| Compound | Case | Method | Remark | Result |
|---|---|---|---|---|
| amorphous AlF3 | reaction Al(TMEDA)* + 3 F* → Al vacancy + AlF3(TMEDA)(g) (TMEDA = tetramethylethylenediamine) at a top Al atom (originally bonded to 5 F), 1.39 nm² cell | r²SCAN+rVV10 | not checked against measurements; a state may be metastable; one site of one small amorphous model | E<sub>des</sub>(etch product) 4.19 eV |
| amorphous Ta<sub>2</sub>O<sub>5</sub> with one added Ni atom | charge state +2, averaged over cells | DD-PBE0 on r²SCAN geometries | not checked against measurements; a learned potential made the glass | E<sub>m</sub> for migration 10 Å away from the lowest-energy site 1.53 eV |
| α-cristobalite SiO<sub>2</sub>(101) with 4.9 Q³ silanols/nm² | surface O atom (bonded to Si, and to Si of the adsorbate; level with the adsorbate-free surface's top heavy atom) beside the adsorbed product of the step O-SiH2I* + O3 → O-SiHI(OOOH)* (earlier: SiH2I2 binds at O-H and loses I as HI), 0.61 nm⁻² coverage | HSE06 ΔSCF on r²SCAN+rVV10 geometries | its lab check passed, but had no case like this; the product may have lower forms | O 1s core-level binding energy (CLBE, from the surface's pre-adsorption vacuum level, aligned to one measured peak) 538.24 eV; O 1s binding energy shift relative to the substrate peak 0.29 eV |
| amorphous In-Zn mixed oxide with a molar In-to-Zn ratio of 1:1 | O atom (bonded to 2 In and 2 Zn; 3.14 Å from the defect) at an O vacancy (charge 0; the missing O was bonded to 2 In and 2 Zn; nearest metals Zn at 1.7 Å, In at 1.8 Å, In at 2.1 Å, Zn at 2.3 Å and Zn at 3.0 Å) | r²SCAN | such values missed their lab check; a learned potential made the glass | ¹⁷O NMR quadrupolar coupling parameter C_Q 1.77 MHz; η (EFG) 0.76 |